- ordered Ga0.625Al0.375As [P3m1], neutral antisite gallium on the aluminum sublattice (site 3 of 3), 48-atom cell: HSE06@PBE calculated largest energy gap near the Fermi level 1.159 eV, calculated E_LUMO − E_HOMO 1.159 eV